First-principles data

DFT-PBEsol predicts that Na₂SrGeBr₆ in #146 has a mean electron effective mass of 1.11 electron masses.

N12 gives La₂Co₂PbSi in #99 (on the lattice of La2Co2GeSi) a density of states within about 0.2 eV of the Fermi level of 0.769 states/eV per atom, a spin polarisation near the Fermi level of 30.17 % and a largest spin moment on one atom of 0.298 μB.